| crystal | space group | system | method | remark | result |
|---|---|---|---|---|---|
| SiMe4 adsorbed on bare Al(111) | - | associative (non-dissociative) adsorption at 0.91 nm⁻² | r2SCAN+rVV10 | - | adsorbate-induced work function change -0.11 eV |
| hexagonal La2O3 | P-3m1 | Be on La's site next to a vacancy of La, in the lowest form on its migration path | hybrid DFT (HSE06) | the pair may not be bound; a rival form or path lies close; not checked against measurements | lowest principal value of the force dipole tensor at defect charge q = -4, Fermi level at the top of the valence band (positive when it dilates the crystal) -3.8 eV; elastic dipole tensor, middle principal component, q = -4, EF at VBM, positive if the defect expands the lattice 4.9 eV; maximum eigenvalue of the elastic dipole tensor Pij for q = -4 and EF = E_VBM (positive = expansive) 8.7 eV |
| zirconium nitride ZrN | Fm3̄m, cubic | migration of the bromine interstitial, lowest-energy state has Br occupying a N site with that N displaced, partial pressures of HBr and H₂ both 1 bar, assuming dilute solution and no compound | r2SCAN + harmonic transition-state theory | not checked against measurements; the small cell strains the interstitial, raising its energy; the small cell strains the saddle, raising its energy | log10 permeability in atoms/(m·s) at 100 °C -148.9; log10 permeability in atoms/(m·s) at 400 °C -75.1; log10 permeability in atoms/(m·s) at 800 °C -40.8 |
| InGaZnO4 | P2/m | Li on Zn's site next to interstitial F, with its cations ordered, net spin 1 μB at charge -1 and 0 μB at charge -2 | DD-r2SCAN | the pair isn't bound at some charges; such values missed their lab check | vertical luminescence energy for conduction-band electron capture, initial defect charge -1 0.32 eV; vertical optical ionization energy, electron to the conduction band, initial charge state -2 3.18 eV; vertical optical emission energy, defect to valence band, charge -2 before capture 0.90 eV; E_opt (vertical), hole photoionization to the valence band from charge -1 3.76 eV |
| V2N | P-31m | Li migration by the vacancy mechanism, on V's site, paired with a vacancy of V, rich limits set by the pure elements or spontaneous vacancies, ignoring other compounds | optB86b-vdW on r2SCAN geometries | the same calculation in r2SCAN missed its lab check; a structure wasn't relaxed in its final electronic state; diffusion in real samples may be far faster | activation energy of diffusion with equilibrium vacancies, V-rich 5.35 eV; activation energy of diffusion with equilibrium vacancies, N-rich 3.70 eV |
| gas-phase oxygen transfer Ir(EtCp)(CO) + N2O → IrO(EtCp)(CO) + N2 | - | - | PBE0-D3(BJ)//ωB97X-D3(BJ) | the same calculation in ωB97M-V missed its lab check on transition metals' reaction enthalpies; strong spin-orbit coupling is left out | enthalpy of reaction at 298 K -209.7 kJ mol⁻¹ |
| H at an interstitial site in a-SnO₂ | - | - | HSE06 (relaxed in HSE06) | a learned potential made the glass; not checked against measurements; leaves out levels buried in the valence band; some of its traps are shallow in r2SCAN, and may ionise in a larger cell | σ over sites of the occupied KS defect-level energy (q = -1, OH beside two trapped electrons) 0.43 eV |
| vacancy on an As site with H incorporated, near the interface of Al₂O₃ on GaAs(001) with Ga termination | - | 1.7 Å from interface 1 into the GaAs, whose upper (001) face is cation-terminated and abuts Al₂O₃ | hybrid DFT (HSE06) | one site in one model; includes a wider rearrangement of the stack; the passivant doesn't stay bonded at the defect; its depth differs with its charge; not checked against measurements | binding energy of H relative to a free H atom (positive if bound), charge state +3 before and after binding 1.51 eV; binding energy of H relative to a free H atom (positive if bound), charge state +2 before and after binding 3.15 eV; binding energy of H relative to a free H atom (positive if bound), charge state +1 before and after binding 2.38 eV; binding energy of H relative to a free H atom (positive if bound), charge state 0 before and after binding 3.10 eV; H BE w.r.t. isolated atom (Fermi level at GaAs VB maximum, positive = bound) 2.88 eV; E_bind(H) (isolated-atom reference, exothermic positive, EF at midgap of GaAs) 2.80 eV |
| magnesium zinc selenide MgZnSe₂ | P4̄m2, tetragonal | nitrogen-on-selenium substitution (N_Se), alloy with ordered site occupancies, growth conditions best suited to forming the defect, μ_N − μ_N(elemental) = -1.03 eV, μ_Se − μ_Se(elemental) = -1.66 eV | r2SCAN+rVV10 with HSE06 band edges | not checked against measurements | formation energy in the +3 charge state with the Fermi level at the valence band maximum 2.96 eV; formation energy in the +2 charge state with the Fermi level at the valence band maximum 2.79 eV; formation energy in the +1 charge state with the Fermi level at the valence band maximum 2.73 eV; formation energy in the -1 charge state with the Fermi level at the valence band maximum 3.24 eV; defect formation energy E^f for a mid-gap Fermi level 1.77 eV |
| wurtzite AlN | P63mc | Mg on Al's site next to Si on Al's site, charge +1, spin 1/2, about C1 symmetry, nucleus: N with 4 Al at 1.89 to 1.90 Å, 2.91 Å from the atom with the most spin | hybrid DFT (HSE06) | - | site-projected net spin of p character (PAW sphere) 0.043 electrons |
| polar orthorhombic (Pca21) HfO2 with La on 3.12% of the cation sites, Y on 3.12% of the cation sites and compensating vacancies on 1.56% of the O sites | - | stress-free, one quasi-random Hf30LaYO63 cell, single domain, axis 1 the long one and 3 along the polarization as counted from fluorite | DFT (r2SCAN) | not checked against measurements | C11 366 GPa; C22 382 GPa; C33 384 GPa; C23 123 GPa; C13 107 GPa; C12 138 GPa |
| gas-phase ligand exchange Ti(N(CH3)2)2Cl2 + BH3 → TiH(N(CH3)2)Cl2 + BH2N(CH3)2 | - | - | ωB97X-D3(BJ) | - | r(Ti–N) of the reacting bond in the first reactant 1.84 Å; BO_Mayer(Ti–N) of the reacting bond in reactant 1 1.15; Ti Hirshfeld charge (first reactant) 0.45 e; separation between the B and H atoms of the second reactant's reacting bond 1.20 Å; second-reactant Mayer bond order for the B–H bond that undergoes reaction 0.98; net atomic charge of B in the second reactant from Hirshfeld analysis 0.18 e |
| α-cristobalite SiO2(101) with 4.9 F per nm² | - | ligand transfer F* + BF2Cl → Cl* + BF3, which hands Cl to a top Si atom (originally bonded to 3 O and 1 F), 1.63 nm² cell | HSE06-D3(BJ)//r2SCAN+rVV10 | r2SCAN+rVV10 missed its lab check on barriers | reaction barrier with respect to the adsorbed reactant 1.29 eV; energy of the TS referenced to the separated reactants 1.02 eV; reverse barrier from the adsorbed products 1.42 eV; overall activation barrier including product desorption (maximum energy increase from any state to a subsequent one) 1.29 eV |
| Co(CH₂CHCH)(CO)₃(a) → Co(CO)₃(a) + CH₂CHCH(a), CoSi₂(110), Co/Si termination | - | - | harmonic transition-state theory on optB88-vdW//rev-vdW-DF2 | the same calculation in rev-vdW-DF2 missed its lab check on barriers; further bonds break past the saddle | lg(k_fwd/s⁻¹) at 200 °C 11.7; lg(k_fwd/s⁻¹) at 300 °C 12.0; lg(k_fwd/s⁻¹) at 400 °C 12.2; log10 of the reverse rate coefficient in s⁻¹ per surface site at 300 °C, for unit coverages of the reacting species -0.4 |
| hydroxylated monoclinic HfO2(-111), with 2.3 terminal OH and 2.3 bridging OH per nm² | - | band of the Hf-O stretch of O bonded to three Hf and Mo (mixed with the Hf-O stretch of O bonded to Hf and Mo; Mo-O stretch of O bonded to three Hf and Mo; one mode per cell) at the reacting site before the step O-H* + O-MoO2Cl* → (O)2MoO2* + HCl (earlier: MoO2Cl2 binds at O-H and loses Cl as HCl), 1.3 nm² cell | r2SCAN+rVV10 | other bonds also changed, which the equation doesn't show | mean length of the bonds involved in the stretch 2.170 Å; Cartesian harmonic force constant k coupling the two atoms along their bond 3.7 eV/Å² |
| sapphire (Al₂O₃) | - | nitrogen–germanium defect pair (N_O–Ge_Al), charge +1, spin 1/2, about C1 symmetry, nucleus: O with 4 Al at 1.85 to 1.99 Å, 2.73 Å from the atom with the most spin | DD-PBE0 on HSE06 geometries | - | ¹⁷O A_iso -1.84 MHz; uniaxial hyperfine constant b of the oxygen-17 nucleus (A∥ = a + 2b) -2.21 MHz; ¹⁷O quadrupolar coupling constant CQ 2.44 MHz; Voronoi spin population of the atom 0.010 electrons |
| O vacancy with 2 N in place of 2 O beside it near the interface of orthorhombic HfO2(100) on amorphous SiO2 | - | 0.7 Å deep in the o-phase HfO₂, relative to interface 1 | hybrid DFT (HSE06) | one site in one model; the defect moves or rebonds away from this site | integrated spin density in charge state -1 1 μ_B; highest Hirshfeld atomic spin density, on Hf, q = -1 0.37 μ_B |
| a CuInP2S6-type monolayer of AgLaP2Se6 | - | relaxed from a polar start, dipole pointing down | DFT-PBEsol | not checked against measurements | valence band edge referenced to the upper vacuum level -5.835 eV; conduction band minimum relative to the top vacuum level -4.213 eV |
| Ru(0001) (clean surface) | - | C atom (bonded to H and 2 C; one of 2 alike) of intact adsorbed aniline, coverage 0.99 × 10¹⁴ cm⁻² | PBEsol ΔSCF on r2SCAN+rVV10 geometries | not checked against measurements | core-level C 1s binding-energy shift (relative to C bonded to H and 2 C in gaseous aniline, C-C 1.39 Å, the higher in binding energy of 2 such, after adding the adsorbate-free surface's work function) -0.22 eV |
| niobium arsenide NbAs | I4₁md, tetragonal | unsupported (112) film with a thickness of 0.68 nm, made, 6-atomic-layer slab, asymmetric termination, ordered O adsorption on the Nb-terminated top side at a coverage of 3.2 × 10¹⁴ atoms/cm² | DFT (r2SCAN) | not checked against measurements; magnetic here, unlike the bulk, perhaps spuriously | oxygen adsorption energy ΔE_ads per adatom (referenced to ½ O₂, negative if favorable, without zero-point correction) -4.26 eV |
| gallium nitride GaN | - | hydrogen–manganese defect pair (Hᵢ–Mn_Ga), charge +1, spin 2, about Cs symmetry, nucleus: Mn with 4 N at 1.89 to 2.43 Å, 1 H at 1.94 Å and 2 Ga at 2.72 Å, part of the defect and with the most spin | hybrid DFT (HSE06) | - | Voronoi spin population of the atom 3.709 electrons; spin-up minus spin-down s occupation in the atom's PAW sphere 0.052 electrons; site-projected net spin of p character (PAW sphere) 0.042 electrons; Nd↑ − Nd↓ in the atom's PAW sphere 3.585 electrons |
| W | Im-3m | solute Ru on the (110) surface, unreconstructed, with the step along [1-11], on the vicinal (5 4 -1) surface with terraces 11.6 Å wide, one Ru per 8.2 Å of step, with Ru as an adatom on the terrace | DFT-PBEsol | converged only to about 0.04 eV | work function minus that of the bare surface -0.31 eV |
| CCHCHCO on Ir(100) | - | - | rev-vdW-DF2 | - | minimum bond length from adsorbed-species carbon to surface iridium 1.99 Å; minimum bond length from adsorbed-species oxygen to surface iridium 2.14 Å; d_max(C-C) within the adsorbate 1.46 Å; intra-adsorbate C–H bond length 1.09 Å; intra-adsorbate C–O bond length 1.27 Å |
| amorphous Ga2O3 | - | defect-free, quenched sample 6 | HSE06 ΔSCF on r2SCAN geometries | such values missed their lab check; a learned potential made the glass | shift of the average ΔBE (O 1s − Ga 2p) from its value in crystalline β-Ga₂O₃ -0.03 eV |